First-principles data

K2P3 (Fmmm, #69); evGW0; theoretical bandgap 2.12 eV
KFeSc2S5 (P3m1, #156); r²SCAN; theoretical bandgap 0.44 eV
Ba2RhH5 (I4mm); HSE06; theoretical bandgap 0.82 eV
AgBiW2O8 (I-4, #82); DD-r2SCANH with spin-orbit coupling; theoretical bandgap 3.94 eV
LiLaS2 (I-4m2); HSE06; theoretical bandgap 1.73 eV
CsTl2BiBr6 (P2_1/c, #14); HSE06; theoretical bandgap 3.82 eV
K2Na5O2I3 (I4/mmm, #139); HSE06; theoretical bandgap 3.35 eV
RbBe2CN3 (C2, #5); HSE06; theoretical bandgap 2.60 eV
Si3I6Cl2 (C2, #5); rev-vdW-DF2; theoretical bandgap 1.26 eV
Hg5W3S6 (P31m, #157); HSE06; theoretical bandgap 0.00 eV
CaGa2As2 (R-3m, #166); GW (G0W0@r2SCAN); theoretical bandgap 0.55 eV
AlP3O9 (P21/c); DD-r2SCANH; theoretical bandgap 11.42 eV